Computed values

| compound | case | theory | remark | density of states N(E) averaged over approximately EF ± 0.2 eV [states/eV per atom] |
|---|---|---|---|---|
| body-centered tetragonal In(100) surface | thickness t = 6.7 Å | DFT-LDA | doubtful | 0.621 |